DFT results

## gas-phase reaction Ti(OMe)3(OSiMe3) → Ti(OMe)3 + OSiMe3
CCSD(T)//PBE0-D3(BJ) results
remark: not checked against measurements
DH_298 (bond dissociation enthalpy): 482.2 kJ/mol

## gas-phase reaction GeCpMe3 → GeMe3 + Cp
ωB97M(2)//PBE0-D3(BJ) results
remark: not checked against measurements
DH_298 (bond dissociation enthalpy): 282.3 kJ/mol

## gas-phase reaction MgCl(hmds) → MgCl + hmds, hmds: bis(trimethylsilyl)amido
r2SCAN-D4//PBE0-D3(BJ) results
remark: not checked against measurements
DH_298 (bond dissociation enthalpy): 372.5 kJ/mol

## gas-phase reaction WCl5(NMe2) → WCl5 + NMe2
PBE0-D3(BJ) results
remark: not checked against measurements; spin-orbit coupling is treated only roughly
DH_298 (bond dissociation enthalpy): 197.2 kJ/mol
entropy of reaction at 298 K and 1 bar: 183 J/(mol K)

## gas-phase reaction Mn(tfac)2 → Mn(tfac) + tfac, tfac: trifluoroacetylacetonato
ωB97M(2)//PBE0-D3(BJ) results
remark: not checked against measurements
DH_298 (bond dissociation enthalpy): 450.1 kJ/mol

## gas-phase reaction CrO3 → CrO2 + O
ωB97M-V//PBE0-D3(BJ) results
remark: not checked against measurements; unsure, as CCSD(T) disagrees
DH_298 (bond dissociation enthalpy): 378.6 kJ/mol
Gibbs free energy change of the reaction at 298 K and 1 bar: 333 kJ/mol
Gibbs free energy change of the reaction at 500 K and 1 bar: 301 kJ/mol
Gibbs free energy change of the reaction at 700 K and 1 bar: 270 kJ/mol

## gas-phase reaction BiMe2Et → BiMe2 + Et
ωB97M-V//PBE0-D3(BJ) results
remark: not checked against measurements
DH_298 (bond dissociation enthalpy): 197.1 kJ/mol
Gibbs free energy change of the reaction at 298 K and 1 bar: 144 kJ/mol
Gibbs free energy change of the reaction at 500 K and 1 bar: 108 kJ/mol
Gibbs free energy change of the reaction at 700 K and 1 bar: 72 kJ/mol

## gas-phase reaction InH2(NH2) → InH(NH2) + H
CCSD(T)//PBE0-D3(BJ) results
remark: not checked against measurements
DH_298 (bond dissociation enthalpy): 304.0 kJ/mol